Q: What does r²SCAN give for a configurationally random alloy of ZrFeSi$_{0.75}$P$_{0.25}$ [Pnma]?
A: The average first-neighbour Zr–Si interatomic distance is 2.73 Å, the average first-neighbour Zr–P interatomic distance is 2.70 Å, the average first-neighbour Fe–Si interatomic distance is 2.45 Å and the average first-neighbour Fe–P interatomic distance is 2.43 Å.

Task: estimate the r²SCAN result for a configurationally random alloy of (Sc$_{0.1}$In$_{0.9}$)$_2$Si$_2$O$_7$ [C2/m].
Answer: average first-neighbour Sc–O interatomic distance 2.13 Å and average first-neighbour In–O interatomic distance 2.18 Å

Task: estimate the r2SCAN+rVV10 result for a configurationally random alloy of Mo$_{0.744}$W$_{0.256}$S$_2$ [R3m].
Answer: average first-neighbour Mo–S interatomic distance 2.41 Å and average first-neighbour W–S interatomic distance 2.40 Å

Q: What does r²SCAN give for a random alloy of Y0.75Mg0.25B2 [P6/mmm]?
A: The average first-neighbour Y–B interatomic distance is 2.68 Å and the average first-neighbour Mg–B interatomic distance is 2.66 Å.

Task: estimate the r²SCAN result for a configurationally random alloy of Hf$_{0.5}$Np$_{0.5}$N [Fm$\bar{3}$m].
Answer: average first-neighbour Hf–N interatomic distance 2.30 Å and average first-neighbour Np–N interatomic distance 2.43 Å

Task: estimate the r²SCAN result for a random alloy of Mg0.75Zn0.25SiN2 [Pna21].
Answer: average first-neighbour Mg–N interatomic distance 2.08 Å and average first-neighbour Zn–N interatomic distance 2.06 Å

Q: What does r2SCAN+rVV10 give for a configurationally random alloy of Cu$_2$Cd$_{0.4}$Zn$_{0.6}$GeTe$_4$ [I$\bar{4}$2m]?
A: The average first-neighbour Cd–Te interatomic distance is 2.81 Å and the average first-neighbour Zn–Te interatomic distance is 2.66 Å.

Task: estimate the r²SCAN result for a random alloy of Y0.5Sc1.5Si2O7 [C2/m].
Answer: average first-neighbour Y–O interatomic distance 2.25 Å and average first-neighbour Sc–O interatomic distance 2.13 Å

Q: What does r²SCAN give for a random alloy of GaP0.745As0.255 [F-43m]?
A: The average first-neighbour Ga–P interatomic distance is 2.37 Å and the average first-neighbour Ga–As interatomic distance is 2.43 Å.

Task: estimate the r²SCAN result for a configurationally random alloy of CuIn$_{0.875}$Ga$_{0.125}$Se$_2$ [I$\bar{4}$2d].
Answer: average first-neighbour In–Se interatomic distance 2.62 Å and average first-neighbour Ga–Se interatomic distance 2.46 Å

Q: What does r²SCAN give for a random alloy of Zr2InN0.75C0.25 [P63/mmc]?
A: The average first-neighbour Zr–N interatomic distance is 2.28 Å and the average first-neighbour Zr–C interatomic distance is 2.29 Å.

Task: estimate the r²SCAN result for a configurationally random alloy of BaSrCuO$_3$ [Immm].
Answer: average first-neighbour Ba–O interatomic distance 2.72 Å and average first-neighbour Sr–O interatomic distance 2.63 Å

Task: estimate the r²SCAN result for a configurationally random alloy of Gd$_2$Ti$_{1.25}$Sn$_{0.75}$O$_7$ [Fd$\bar{3}$m].
Answer: average first-neighbour Ti–O interatomic distance 1.97 Å and average first-neighbour Sn–O interatomic distance 2.05 Å

Q: What does r2SCAN+rVV10 give for a configurationally random alloy of CdZnSe (63.6% Cd) [P6$_3$mc]?
A: The average first-neighbour Cd–Se interatomic distance is 2.63 Å and the average first-neighbour Zn–Se interatomic distance is 2.46 Å.

Q: What does r2SCAN+rVV10 give for a configurationally random alloy of Pb$_{0.743}$Cd$_{0.257}$Se [Fm$\bar{3}$m]?
A: The average first-neighbour Pb–Se interatomic distance is 3.05 Å and the average first-neighbour Cd–Se interatomic distance is 2.90 Å.

Task: estimate the r2SCAN+rVV10 result for a random alloy of Pb0.873Sn0.127S [Fm-3m].
Answer: average first-neighbour Pb–S interatomic distance 2.97 Å and average first-neighbour Sn–S interatomic distance 2.92 Å

Q: What does r²SCAN give for a configurationally random alloy of Be$_{0.967}$V$_{0.033}$Te [F$\bar{4}$3m]?
A: The average first-neighbour Be–Te interatomic distance is 2.45 Å and the average first-neighbour V–Te interatomic distance is 2.67 Å.

Q: What does r2SCAN+U give for a random alloy of Ni0.938Ge0.062O [Fm-3m]?
A: The average first-neighbour Ni–O interatomic distance is 2.10 Å and the average first-neighbour Ge–O interatomic distance is 2.24 Å.

Q: What does r²SCAN give for a configurationally random alloy of (In$_{0.75}$Lu$_{0.25}$)$_2$O$_3$ [Ia$\bar{3}$]?
A: The average first-neighbour In–O interatomic distance is 2.20 Å and the average first-neighbour Lu–O interatomic distance is 2.22 Å.

Task: estimate the r²SCAN result for a configurationally random alloy of YNiSb$_{0.257}$Bi$_{0.743}$ [F$\bar{4}$3m].
Answer: average first-neighbour Ni–Sb interatomic distance 2.73 Å and average first-neighbour Ni–Bi interatomic distance 2.80 Å

Q: What does r2SCAN+rVV10 give for a configurationally random alloy of PbSeS (11.1% S) [Fm$\bar{3}$m]?
A: The average first-neighbour Pb–Se interatomic distance is 3.07 Å and the average first-neighbour Pb–S interatomic distance is 3.01 Å.

Q: What does r2SCAN+U give for a random alloy of Ni2Ge0.25Fe0.75O4 [Fd-3m]?
A: The average first-neighbour Ge–O interatomic distance is 1.77 Å and the average first-neighbour Fe–O interatomic distance is 1.91 Å.

Task: estimate the r²SCAN result for a configurationally random alloy of GdAl$_{0.375}$Sc$_{0.625}$O$_3$ [Pnma].
Answer: average first-neighbour Al–O interatomic distance 1.95 Å and average first-neighbour Sc–O interatomic distance 2.08 Å

Q: What does r2SCAN+U give for a configurationally random alloy of GdV$_{0.25}$Fe$_{0.75}$O$_3$ [Pnma]?
A: The average first-neighbour V–O interatomic distance is 2.01 Å and the average first-neighbour Fe–O interatomic distance is 2.02 Å.

Task: estimate the r²SCAN result for a configurationally random alloy of Au$_{0.254}$Rh$_{0.746}$ [Fm$\bar{3}$m].
Answer: mean separation between nearest-neighbor gold atoms 2.78 Å, average first-neighbour Au–Rh interatomic distance 2.78 Å and mean separation between nearest-neighbor rhodium atoms 2.72 Å

Task: estimate the r²SCAN result for a configurationally random alloy of TaNbN (73.3% Ta) [P$\bar{6}$m2].
Answer: average first-neighbour Ta–N interatomic distance 2.22 Å and average first-neighbour Nb–N interatomic distance 2.24 Å

Task: estimate the r2SCAN+U result for a random alloy of YCr0.5P0.5O4 [I4122].
Answer: average first-neighbour Cr–O interatomic distance 1.69 Å and average first-neighbour P–O interatomic distance 1.54 Å

Task: estimate the r²SCAN result for a configurationally random alloy of Ba$_{0.65}$Sr$_{0.35}$MoO$_4$ [I4$_1$/a].
Answer: average first-neighbour Ba–O interatomic distance 2.75 Å and average first-neighbour Sr–O interatomic distance 2.64 Å

Task: estimate the r2SCAN+rVV10 result for a random alloy of Cd0.486Zn0.514Te [F-43m].
Answer: average first-neighbour Cd–Te interatomic distance 2.81 Å and average first-neighbour Zn–Te interatomic distance 2.65 Å

Q: What does r²SCAN give for a configurationally random alloy of V$_{0.733}$Ni$_{0.267}$B [Cmcm]?
A: The average first-neighbour V–B interatomic distance is 2.23 Å and the average first-neighbour Ni–B interatomic distance is 2.21 Å.

Q: What does r2SCAN+rVV10 give for a random alloy of Ga0.244Al0.756Sb [F-43m]?
A: The average first-neighbour Ga–Sb interatomic distance is 2.65 Å and the average first-neighbour Al–Sb interatomic distance is 2.66 Å.

Q: What does r²SCAN give for a random alloy of Ti2Al0.75Sn0.25C [P63/mmc]?
A: The average first-neighbour Ti–Al interatomic distance is 2.90 Å, the average first-neighbour Ti–Sn interatomic distance is 2.92 Å, the mean separation between nearest-neighbor aluminum atoms is 3.04 Å, the average first-neighbour Al–Sn interatomic distance is 3.11 Å and the mean separation between nearest-neighbor tin atoms is 3.20 Å.